Simulation summary

free-standing (100) slab of polar orthorhombic (Pca21) ZrO2 with 6 cation layers, polar axis c, 1×2 cell, bare, doped with 2 Sc for Zr and 1 O vacancy per 51 Å² cell, dopants in the outermost cation layer by r2SCAN on r2SCAN+rVV10 geometries (remark: not checked against measurements; the doped film is only metastable) → solution energy (taking up bixbyite Sc2O3 and giving off monoclinic ZrO2) 0.089 eV per Sc, change on doping in the vacuum-level step (face near the dopants minus far face) -0.28 eV
freestanding anatase (I41/amd) TiO2 (101) slab with 6 cation layers, 2×1 cell, bare, doped with 2 Sc for Ti and 1 O vacancy per 39 Å² cell, dopants in the outermost cation layer by one-shot HSE06 on r2SCAN+rVV10 orbitals and geometries (remark: not checked against measurements) → solution energy (taking up bixbyite Sc2O3 and giving off rutile TiO2) 0.879 eV per Sc
(10-10)-cut slab of B4 (wurtzite, P63mc) GaN with 6 cationic layers and vacuum on both sides, 2×1 cell, bare, doped with 1 Sc for Ga per 33 Å² cell, dopants in the middle layers by r2SCAN+rVV10 (remark: not checked against measurements) → solution energy (taking up rock-salt ScN and giving off wurtzite GaN) 1.076 eV per Sc, magnitude of the change on doping in the vacuum-level step 0.08 eV